Si–N bond cleavage in Si(NH2)(OH)2-NH2 (a silicon nitride cluster model) by OH⁻ with N(CH3)4⁺ in aqueous solution, 3 extra explicit H2O, [preassociated etchant] = 1 M, associative mechanism by r2SCAN-D4/SMD//B3LYP-D4 (remark: this method missed its lab check) => Gibbs energy of the product complex relative to the separated reactants (25 °C) -63.6 kJ/mol
InGaZnO4 in the amorphous state, reaction Ga-O + CH3OH → Ga-OCH3 + H-O of one molecule with one Ga-O bond, in the transition state of attack at Ga bonded to 4 O, leaving O bonded to 3 Ga at 114° and 152° to the reacting bond, a single 1.84 Å bond selected for low TS energy by r2SCAN+rVV10 (remark: a learned potential made the glass; other bonds change too; the attacked bond doesn't fully break; a higher saddle may lie on the way) => Bader charge of the attacked Ga 1.89 e, Bader charge of the leaving O -1.31 e, Bader charge of the molecule's O -1.25 e, Bader charge of the transferred H 0.63 e
In2O3 (bixbyite), (111) surface, no adsorbates, ligand transfer O* + SOBr2 → O-SOBr* + Br*, which hands Br to a top In atom (originally bonded to 5 O), lateral cell area of 1.78 nm² by r2SCAN+rVV10 => Br-In distance at the transition state (a bond that the reaction forms) 2.83 Å, S-O distance at the transition state (a bond that the reaction forms) 1.91 Å, S-Br distance at the transition state (a bond that the reaction breaks) 2.53 Å, lower bound on the transition state's imaginary frequency 102 cm-1
amorphous indium gallium zinc oxide with an atomic ratio of In:Ga:Zn = 1:4:1, O atom (bonded to 1 In and 2 Ga; 3.60 Å from the defect) at interstitial H (charge +1; as a hydroxyl; nearest metals Zn at 2.4 Å, Ga at 2.6 Å, In at 2.7 Å, Ga at 2.9 Å and Ga at 3.3 Å) by LAK on r2SCAN geometries (remark: such values missed their lab check; a learned potential made the glass) => quadrupole coupling C_Q of ¹⁷O 5.68 MHz
otherwise clean InAs(001)-β2(2×4), reaction H2(g) + CH3* → H* + CH4(g) (exchange with a surface group; the molecule's H atom bonds to the surface group's C atom, and the rest of the molecule stays on the surface) at a surface In atom at the trench's edge, a neighbouring As bears H, 2.96 nm² cell by r2SCAN+rVV10 => zero-point correction to the activation barrier (from the adsorbed state) 0.00 eV, zero-point correction to the transition-state energy (relative to the separated reactants) 0.06 eV, zero-point correction to the adsorption energy before reaction 0.06 eV, zero-point correction to the reaction energy (from the separated reactants to the separated products) 0.14 eV
HfO2/SiO2 on Si(110), Si atom (bonded to 3 O at 1.63 to 1.73 Å; 1.4 Å from the defect's centre; 0.9 Å into the amorphous SiO2 from the SiO2/HfO2 interface nearest the channel's upper face) at an O vacancy (charge 0; 1.0 Å into the amorphous SiO2 from the SiO2/HfO2 interface nearest the channel's upper face) in a stack by PBEsol ΔSCF on HSE06 geometries (remark: atoms' shifts narrowly missed their lab check; one small model of the interface; the frozen core made Si's shifts 12% too large in test molecules; includes this model's interface dipole) => core-level Si 2p binding-energy shift (relative to the mean line inside the Si without the defect) 2.18 eV, initial-state part of the Si 2p shift (relative to the mean line inside the Si without the defect) 0.82 eV, final-state (screening) part of the Si 2p shift (relative to the mean line inside the Si without the defect) 1.36 eV
amorphous In-Ga oxide (In:Ga = 1:1), O atom (bonded to 3 In and 1 Ga; 3.45 Å from the defect) at an O vacancy (charge +2; the missing O was bonded to 2 In and 1 Ga; nearest metals In at 1.9 Å, In at 2.3 Å, Ga at 2.6 Å, Ga at 3.1 Å and In at 3.2 Å) by LAK on r2SCAN geometries (remark: such values missed their lab check; a learned potential made the glass) => quadrupole coupling C_Q of ¹⁷O -2.52 MHz
reaction MoO2(acac)2* → MoO(acac)2* + O* on Mo(110) precovered with 9.1 O per nm², 1.75 nm² cell, acac: acetylacetonate by optB88-vdW//rev-vdW-DF2 (remark: the same calculation in rev-vdW-DF2 missed its lab check on clean surfaces' barriers; the saddle is mainly another motion than the bond's breaking) => activation barrier from the adsorbed reactant 0.41 eV, energy of the transition state relative to the gas-phase reactant -4.64 eV
HF-treated Si(110) (starting termination of one H per top Si, uptake of 2.4 HF per nm²), recoil ejection of SiF3 from the surface, SiF3 with 1 Si-Si bond to the surface given 5.433 eV of translational energy straight out along the normal, its Si starting 0.95 Å under the highest atom, single run in a 1.25 nm² cell at 0 K by r2SCAN molecular dynamics => kinetic energy of the SiF3 along the normal (at 14.8 fs) 4.76 eV, kinetic energy of the SiF3 along the normal (at 31.3 fs) 3.66 eV, kinetic energy of the SiF3 along the normal (at 50.8 fs) 2.57 eV, kinetic energy of the SiF3 along the normal (at 73.3 fs) 1.65 eV, kinetic energy of the SiF3 along the normal (at 101.8 fs) 0.99 eV
the reaction Ni(CH2CHCH2)(Cp)* → Ni(CH2CHCH)(Cp)* + H* on Al/Ni-terminated NiAl(110) precovered with 10.7 H per nm², 0.94 nm² cell by harmonic transition-state theory on RPBE//rev-vdW-DF2 (remark: the barrier may be too high, as the path starts above the reactants' lowest state; may be too fast, as any rise to the separated fragments isn't counted) => log10 of the reaction probability per collision from the gas (300 °C, if the layer doesn't block it) -23.5
zero-bias MIM junction of FE HfO2(111) (Pca2_1) with Ru(0001) on both sides, 6 cation planes thick, hcp Ru strained to fit the film, abrupt single-domain model, polarization counted from cubic fluorite, with 1/2 O removed and 1/2 F added for each outermost cation at its top interface by TASK on r2SCAN+rVV10 geometries (remark: not checked against measurements; such voltages were far off in lab checks, mostly with the wrong sign) => built-in voltage (top electron barrier minus bottom, at zero displacement field) -0.17 V
single interstitial Ir atom in a-Ta3N5, in charge state +2, EF = (E_VBM + E_CBM)/2, averaged over the most favourable site per cell by DD-PBE0 on r2SCAN geometries (remark: not checked against measurements; a learned potential made the glass; charge or spin leaves the guest in some cells) => solution energy (against a free Ir atom) -6.78 eV
(0001) face of 4H-SiC with each surface silicon capped by a single OH group, band of the symmetric Mo-O stretch of O bonded to Mo (one mode per cell) at the reacting site after the step O-H* + MoO2Cl2 → O-MoO2Cl* + HCl, lateral cell size 1.0 nm² by rev-vdW-DF2 (remark: an idealized termination; the product may have lower forms) => harmonic wavenumber 992 cm-1
NO adsorbed on a bare GaAs(110) slab, undissociated, 0.74 molecules/nm² by rev-vdW-DF2//r2SCAN+rVV10 (remark: the same calculation in r2SCAN+rVV10 missed its lab check) => adsorption energy (negative if bound) -0.52 eV
wurtzite BeO (P63mc), Cd migration by the vacancy mechanism, path: the lowest for long-range travel within one plane, on Be's site, paired with a vacancy of Be, charge -2 by r2SCAN meta-GGA (remark: a rival form or path lies close; not checked against measurements) => migration volume (positive if pressure raises the barrier) 1.0 Å³, slope of the migration barrier with tensile biaxial strain in the (001) plane 43 meV/%, slope of the migration barrier with tensile strain under uniaxial stress along [100] (minimum over orientations) -20 meV/%, slope of the migration barrier with tensile strain under uniaxial stress along [100] (maximum over orientations) 88 meV/%
silicon vacancy near the interface of Hf0.5Zr0.5O2/SiO2 on the (001) surface of Si, SiO2/Si(001) interface 1 at the upper face of the Si, 7.2 Å deep in Si, site with Si coordination number 4 by TASK (remark: one site in one model; a nearby site is lower; a lower state of another sort isn't counted; the defect moves or rebonds away from this site; the same calculation in HSE06 missed its lab check) => effective correlation energy U (charge 0) 0.37 eV, effective correlation energy U (charge -1) 0.44 eV
Al(CH3CH(CH2)CH3)3 adsorbed on Al/Sc-terminated Al3Sc(111) precovered with 6.9 Br per nm², simulation cell of 2.03 nm² in the surface plane by rev-vdW-DF2 => net Bader charge on the adsorbate -0.03 e, work function change on adsorption 0.04 eV, highest harmonic wavenumber of the adsorbate 3000 cm-1
Ta2Si (I4/mcm, #140), complex of nitrogen at an interstitial site and a tantalum monovacancy by LAK + defect scattering theory (remark: not checked against measurements; spin-orbit coupling would change it) => residual resistivity in the dilute limit (averaged over directions) 66.4 μΩ cm per at.%
single interstitial Sn atom in a-La2O3, EF − E_VBM = Eg/2 by PBEsol on r2SCAN geometries (remark: not checked against measurements; a learned potential made the glass; this method may prefer other sites) => most stable charge state 2 e
α-Al2O3 (R-3c), Cl on O's site next to Ga on Al's site, charge +2, spin 1/2, about C1 symmetry, nucleus: O with 3 Al at 1.86 to 2.01 Å, with the most spin by HSE06 hybrid DFT => isotropic ¹⁷O hyperfine coupling a -51.8 MHz, axial ¹⁷O hyperfine coupling b (A∥ = a + 2b) -96.6 MHz, quadrupole coupling eQVzz/h of ¹⁷O -9.76 MHz, field-gradient asymmetry η 0.28, net spin on the atom (in its Voronoi cell) 0.605 electrons, net s spin on the atom (in its PAW sphere) 0.011 electrons
ferroelectric o-phase (Pca21) Hf0.5Zr0.5O2 (001) layer between two grounded N-terminated TiN (111) contacts, NaCl-type TiN strained onto a cation-ordered film of 8 cation planes, sharp-interface monodomain model, polarization relative to the cubic CaF₂-type structure by r2SCAN+rVV10 (remark: not checked against measurements) => lower principal strain of the electrode to fit the film (positive if tensile) 1.2 %, higher principal strain of the electrode to fit the film (positive if tensile) 1.4 %
monoclinic HfO2, complex of an oxygen monovacancy and hydrogen at an interstitial site, O site surrounded by 3 Hf atoms averaging 2.08 Å away, m_tot(q = +2) = 1 μB, m_tot(q = +1) = 0 μB, q = +2 not in its ground-state configuration by HSE06 hybrid DFT (remark: one charge is never the lowest (negative U); the pair isn't bound at some charges; such values missed their lab check) => emission width at 0 K (electron capture at charge +2) 0.54 eV
Si-H bond cleavage of cluster SiH2(GeH3)-H (SiGe model) by F⁻(aq) with NH4⁺(aq), 3 extra explicit H2O, [preassociated etchant] = 1 M, associative mechanism by r2SCAN-D4/SMD//B3LYP-D4 (remark: this method missed its lab check) => Gibbs energy barrier at 25 °C (largest rise from the reactants or any minimum reached first) 83.7 kJ/mol, log10 of the Eyring rate per bond in s⁻¹ (25 °C, 1 mol/L of preassociated etchant) -1.9
Co(10-11) slab (P6_3/mmc, #194), no reconstruction, short-d12 terrace termination by r2SCAN+rVV10 on rescaled PBEsol geometries (remark: not checked against measurements) => surface energy 2.84 J/m2 [lab value: Co (phase not stated): mean surface energy = 2.282 J/m² (high temperature, printed temperature unit doubtful)]
SiCl2CH3* → CH3* + SiCl2* on Si/Ti-terminated Ti5Si3(0001) by optB88-vdW//rev-vdW-DF2 (remark: not checked against measurements; the program warned about an electronic state) => reaction energy (each species adsorbed separately) -0.51 eV
c-BAs, complex of boron-site silicon and a boron monovacancy, lowest-energy state along the hop path by DFT (PBEsol) (remark: not checked against measurements) => lowest principal value of the elastic dipole (positive if it expands the crystal) (charge -2, Fermi level at the valence band top) 6.9 eV, middle principal value of the elastic dipole (positive if it expands the crystal) (charge -2, Fermi level at the valence band top) 9.2 eV, highest principal value of the elastic dipole (positive if it expands the crystal) (charge -2, Fermi level at the valence band top) 9.5 eV
clean (100)-oriented MgO surface, F atom (bonded to Mo; one of 2 alike) of intact adsorbed MoF6, at a coverage of 0.71/nm² by r2SCAN+rVV10 (remark: a bond of the surface opens) => bond length F-Mo 1.85 Å, height above the adsorbate-free surface's top heavy atom 3.9 Å
wurtzite ZnO(10-10) hydroxylated to 3.0 terminal and 3.0 bridging OH plus 3.0 adsorbed H2O per nm², surface Zn atom (bonded to 3 O, and to S of the adsorbate; 1.4 Å below the adsorbate-free surface's top heavy atom) beside reacted EtSH (split into C2H5S (on Zn) and H2O (with OH from the slab, with no bond to the surface)), at a coverage of 0.75/nm² by r2SCAN on r2SCAN+rVV10 geometries (remark: other products may be lower) => Bader charge of Zn (ground state) 1.16 e, Bader charge of Zn (with the core hole, counting its charge) 1.71 e
N-covered Ru(10-10) at a coverage of 17.4 N atoms/nm², starting from the clean surface, lateral cell area of 0.92 nm² by RPBE//r2SCAN+rVV10 (remark: a rebuilt layer, which a real surface needn't reach; r2SCAN+rVV10 missed its lab check on level shifts; r2SCAN+rVV10's magnetism here may be an artefact) => work function 5.12 eV, change in work function from the unmodified surface 0.55 eV
gaseous InMe2(NEt2), name: (diethylamido)dimethylindium by binary-encounter-Bethe (BEB) theory on G0W0 levels//ωB97X-D3(BJ) (remark: not checked against measurements) => electron energy at the peak of the ionization cross section 72 eV
pre-reaction complex of the gas-phase ligand exchange SiBr2(CH3)2 + Al(CH3)3 → SiBr(CH3)3 + Al(CH3)2Br, total electron spin 0 by PW6B95-D3(BJ)//ωB97X-D3(BJ) (remark: not checked against measurements) => enthalpy at 298 K relative to the separated reactants -33.1 kJ/mol
a C dangling bond (backed by three Si, a C adatom over a second-layer C) near the interface of SiO2 on the polar faces of 4H-SiC, 0.5 Å into the amorphous SiO2 from interface 1, the Si face, (0001), of 4H-SiC against SiO2, total charge +1, reaction: among the atoms of C-H + H in a bond of the channel, a step that breaks C-H, Si-C and Si-H and forms C-Si and C-H by HSE06 hybrid DFT (remark: one path at one site in one model; this method missed its lab check) => energy of the initial state relative to the neutral dangling bond alone, H2 in the gas and a hole at the valence edge of 4H-SiC -2.05 eV, energy of the final state relative to the neutral dangling bond alone, H2 in the gas and a hole at the valence edge of 4H-SiC -4.55 eV